Simulation summary

Crystal & Symmetry & Functional & Magnetic moment [Bohr magnetons per atom] \\
\hline
tetragonal ordered Fe2Sb0.25As0.75 & I4mm, #107 & r2SCAN meta-GGA & 1.82 \\
tetragonal BaMnSn & P4/nmm, #129 & PBEsol+SOC & 0.00 \\